Compound, System, Functional, Remark, "E_B(N 1s) (adsorbate-free surface E_vac = 0, calibrated to one experimental line) [eV]", N 1s binding energy shift relative to the substrate peak [eV]
bare β-Si3N4 (10-10) surface, "surface N atom (bonded to 3 Si; 2.0 Å below the adsorbate-free surface's top heavy atom) beside reacted aniline (split into C6H6N (on Si) and H (on N)), surface concentration Γ = 0.76 nm⁻²", HSE06 ΔSCF on r2SCAN+rVV10 geometries, "its lab check passed, but had no case like this; other products may be lower", 402.91, -0.68